Crystal	System	Method	Remark	Lattice constant along the metal-oxygen chain axis [Å]	Halogen-bridged-axis lattice constant [Å]	Vertical distance between the topmost and bottommost atoms [Å]	Metal-metal distance alternation across the halogen bridges, long minus short [Å]
NbOI2-structured monolayer HfOI2	optimized after seeding polar displacements	PBEsol	not checked against measurements; it has no polar well	3.957	8.102	4.14	0.000